Simulation summary

Crystal; Space group; Functional; Remark; Result
Ba5P2O2; Ima2, No. 46; HSE06+SOC; -; "undoped conductivity over relaxation time (a, 900 K) 8.8e-05 ×10¹⁸ per Ω m s; undoped conductivity over relaxation time (b, 900 K) 5.7e-05 ×10¹⁸ per Ω m s; undoped conductivity over relaxation time (c, 900 K) 7.7e-05 ×10¹⁸ per Ω m s"
lithium phosphide Li3P7; P2_12_12_1, No. 19; r2SCAN+SOC; -; "undoped conductivity over relaxation time (a, 900 K) 3.1e-05 ×10¹⁸ per Ω m s; undoped conductivity over relaxation time (b, 900 K) 1.3e-05 ×10¹⁸ per Ω m s; undoped conductivity over relaxation time (c, 900 K) 1.5e-05 ×10¹⁸ per Ω m s"
W3Te2Se4; P-6m2, No. 187; r2SCAN+SOC; The undoped crystal's own electrons and holes change the coefficient by 10 μV/K or more up to 10¹⁸ per cm³ at 600 K and up to 10¹⁹ at 900 K, and the second set's often at heavier doping and lower temperature too. Those values, of which some even have their sign reversed, hang on the gap, and on giving electrons and holes the same relaxation time. r2SCAN usually makes a gap too narrow. HSE06 gives these bands a gap of 0.77 eV; undoped conductivity over relaxation time (c, 300 K) 1.4e-07 ×10¹⁸ per Ω m s
Ba4MgSi2N6; Fddd, No. 70; r2SCAN+SOC; -; "undoped conductivity over relaxation time (a, 900 K) 0.00013 ×10¹⁸ per Ω m s; undoped conductivity over relaxation time (b, 900 K) 7.6e-05 ×10¹⁸ per Ω m s; undoped conductivity over relaxation time (c, 900 K) 8.1e-05 ×10¹⁸ per Ω m s"
BaZrN2; P4/nmm; r2SCAN+SOC; -; "undoped conductivity over relaxation time (a, 600 K) 1.5e-05 ×10¹⁸ per Ω m s; undoped conductivity over relaxation time (c, 600 K) 4e-07 ×10¹⁸ per Ω m s"
InAl3Te4; P63mc; r2SCAN+SOC; The undoped crystal's own electrons and holes change the coefficient by 10 μV/K or more up to 10¹⁸ per cm³ at 900 K, and the second set's often at heavier doping and lower temperature too. Those values hang on the gap, and on giving electrons and holes the same relaxation time. r2SCAN usually makes a gap too narrow. HSE06 gives these bands a gap of 1.27 eV; undoped conductivity over relaxation time (a, 600 K) 0.00040 ×10¹⁸ per Ω m s
Bi4GeSe7; P-3m1, No. 164; HSE06+SOC; -; "undoped conductivity over relaxation time (c, 300 K) 0.0020 ×10¹⁸ per Ω m s; undoped conductivity over relaxation time (c, 600 K) 0.044 ×10¹⁸ per Ω m s; undoped conductivity over relaxation time (c, 900 K) 0.18 ×10¹⁸ per Ω m s"
Ca4GeN4; P2_1/c, No. 14; r2SCAN+SOC; -; undoped conductivity over relaxation time (900 K) 0.00012 ×10¹⁸ per Ω m s
vanadium iron aluminum silicide VFe4AlSi2; R-3m, No. 166; HSE06+SOC; -; "undoped conductivity over relaxation time (a, 900 K) 0.0049 ×10¹⁸ per Ω m s; undoped conductivity over relaxation time (c, 900 K) 0.00074 ×10¹⁸ per Ω m s"
SrCuNb2O6F; I-4m2, No. 119; HSE06+SOC; -; undoped conductivity over relaxation time (600 K) 9.2e-05 ×10¹⁸ per Ω m s
rubidium arsenide Rb2As3; Fmmm, No. 69; HSE06+SOC; -; "undoped conductivity over relaxation time (600 K) 0.00072 ×10¹⁸ per Ω m s; undoped conductivity over relaxation time (900 K) 0.027 ×10¹⁸ per Ω m s"
Sr3Te2S; P-3m1; HSE06+SOC; -; undoped conductivity over relaxation time (900 K) 1.1e-05 ×10¹⁸ per Ω m s
strontium calcium telluride SrCa2Te3; P-3m1, No. 164; HSE06+SOC; -; undoped conductivity over relaxation time (900 K) 2.8e-05 ×10¹⁸ per Ω m s
Bi2O2S; Pnnm, No. 58; HSE06+SOC; -; undoped conductivity over relaxation time (600 K) 3.9e-05 ×10¹⁸ per Ω m s
YbPo; Fm-3m, No. 225; HSE06+SOC; -; "undoped conductivity over relaxation time (600 K) 0.071 ×10¹⁸ per Ω m s; undoped conductivity over relaxation time (900 K) 0.53 ×10¹⁸ per Ω m s"
Bi2Sb2Te3Se3; R3m, No. 160; r2SCAN+SOC; The undoped crystal's own electrons and holes change the coefficient by 10 μV/K or more up to 10¹⁹ per cm³ at 300 K, up to 10²⁰ at 600 K and up to 10²⁰ at 900 K, and the second set's often at heavier doping and lower temperature too. Those values hang on the gap, and on giving electrons and holes the same relaxation time. r2SCAN usually makes a gap too narrow. HSE06 gives these bands a gap of 0.06 eV; "undoped conductivity over relaxation time (300 K) 0.20 ×10¹⁸ per Ω m s; undoped conductivity over relaxation time (600 K) 1.5 ×10¹⁸ per Ω m s; undoped conductivity over relaxation time (900 K) 3.3 ×10¹⁸ per Ω m s"
zinc indium gallium oxide Zn4InGaO7; P6_3/mmc, No. 194; r2SCAN+SOC; -; undoped conductivity over relaxation time (900 K) 0.00075 ×10¹⁸ per Ω m s
Sr2CaBN3; P4/mmm, No. 123; r2SCAN+SOC; -; "undoped conductivity over relaxation time (a, 600 K) 4.4e-05 ×10¹⁸ per Ω m s; undoped conductivity over relaxation time (c, 600 K) 5.4e-05 ×10¹⁸ per Ω m s"
lead sulfide PbS; Pnma, No. 62; HSE06+SOC; -; undoped conductivity over relaxation time (a, 600 K) 1.4e-05 ×10¹⁸ per Ω m s
HfTe5; Cmcm; HSE06+SOC; -; "undoped conductivity over relaxation time (600 K) 5.5 ×10¹⁸ per Ω m s; undoped conductivity over relaxation time (900 K) 14 ×10¹⁸ per Ω m s"
strontium calcium bismuth sulfide Sr2Ca2Bi2S; I4/mmm, No. 139; HSE06+SOC; -; "undoped conductivity over relaxation time (600 K) 0.0016 ×10¹⁸ per Ω m s; undoped conductivity over relaxation time (900 K) 0.037 ×10¹⁸ per Ω m s"
MgCd4S5; R3m; r2SCAN+SOC; -; "undoped conductivity over relaxation time (a, 900 K) 7.9e-05 ×10¹⁸ per Ω m s; undoped conductivity over relaxation time (c, 900 K) 5.8e-05 ×10¹⁸ per Ω m s"
YCu2ScO2Se2; P4mm, No. 99; HSE06+SOC; -; undoped conductivity over relaxation time (900 K) 2.2e-05 ×10¹⁸ per Ω m s
barium calcium bismuth arsenide BaCa2BiAs; P4mm, No. 99; HSE06+SOC; -; undoped conductivity over relaxation time (900 K) 0.0011 ×10¹⁸ per Ω m s